DFT results

HfO2 [Pca2_1], N-N pair (NO–NO), charge +4, at a 4-fold site of O, C1 symmetry, atom: the other of the defect's two N, with 1 N and 3 Hf as neighbours by r²SCAN => largest principal self-force constant with all other atoms frozen 127.9 eV/Å², on-site IFC (intermediate axis, other atoms fixed) 8.14 eV/Å², minimum principal value of the onsite force-constant tensor Φ_ii (all other atoms clamped) 3.21 eV/Å²
4H-SiC, Mg-O pair (MgSi–OC), 4H polytype, charge -1, Cs symmetry, atom: the defect's O, with 2 Si and 1 Mg as neighbours by r²SCAN => largest principal self-force constant with all other atoms frozen 22.1 eV/Å², on-site IFC (intermediate axis, other atoms fixed) 15.5 eV/Å², minimum principal value of the onsite force-constant tensor Φ_ii (all other atoms clamped) 7.73 eV/Å²